DFT results

[r2SCAN+U (U by linear response)] CrMnLiF6 (space group P42nm), element: Mn: band gap by r2SCAN with its own U alone = 4.69 eV
[r2SCAN] Ga3Tl (space group Pmmn): formation energy = 0.07 eV per atom
[r2SCAN] Fe2Sc2SiP (space group Pmc21): density = 4.81 g/cm³, energy above competing phases = 19 meV/atom, cohesive energy = 5.09 eV/atom, states at Fermi level = 0.29 per eV per atom
[r2SCAN] MnRb2Br4 (space group I4/mmm): net magnetic moment = 0.00 μB per atom
[r2SCAN] BaSc2F8 (space group Fm-3m): density = 2.13 g/cm³, energy above competing phases = 236 meV/atom, cohesive energy = 5.57 eV/atom
[r2SCAN] Cr3NiB6 (space group Amm2): net magnetic moment = 0.22 μB per atom
[HSEsol] Cs2AgCuBr6 (space group I4/mmm): volume = 31.1 Å³ per atom
[r2SCAN] RhThH5 (space group P21): density = 8.45 g/cm³, cohesive energy = 3.74 eV/atom